IrKS2 in R-3m, #166 | optB88-vdW | CBM effective mass 0.41 m₀
CaS2O5 in C2/c | vdW-DF | CBM effective mass 3.78 m₀
CuMgRbTe2 in I-4m2, #119, +1% strain applied along the [110] axis | OFR2 | CBM effective mass 0.19 m₀
arsenic(III) selenide in Pnma, #62 | rev-vdW-DF2 | CBM effective mass 0.28 m₀; vs experimental value: As2Se3 (phase not stated): electron mass = 0.36 m_e
Cd3BeS4 in I-42m, #121, uniaxially strained by +2% along [110], zero transverse strain | DFT-PBEsol | CBM effective mass 0.17 m₀
Pb3MgS4 in C2/m, #12, biaxial ε∥ = +1%, (001) plane | rSCAN | CBM effective mass 0.27 m₀
layered perovskite distrontium titanate, +1.5% (001) biaxial strain, out-of-plane dimension fixed | vdW-DF-cx (remark: doubtful: the differences between the cells may be largely numerical noise or rounding) | CBM effective mass 0.62 m₀
InAl3As2P2 in P3m1, -0.5% uniaxial strain along [11-20] | DFT-r2SCAN (remark: doubtful) | CBM effective mass 0.38 m₀
Zn3Pb3Se4Te2 in P3m1, #156 | DFT-PBEsol (remark: doubtful: the gap is so narrow that the bands may be inverted) | CBM effective mass 0.58 m₀
In4GaAs5 in I-4 | DFT-r2SCAN (remark: doubtful: the gap is so narrow that the bands may be inverted) | CBM effective mass 0.01 m₀
chalcopyrite silver aluminum ditelluride, biaxial ε∥ = -1.5%, (100) plane | DFT-PBEsol | CBM effective mass 0.10 m₀
BaSiP2O8 in C2/m, #12 | BEEF-vdW | CBM effective mass 0.53 m₀